crystal	space group	method	remark	formation energy referenced to the R3m phases of Cd₂Hg₃STe₄ and Zn₂Hg₃STe₄ [meV atom⁻¹]
Zn₃CdHg₆S₂Te₈	Cm	PET-OMat-S (machine-learned potential)	doubtful: the cell and its end members may not have kept one structure	-11.68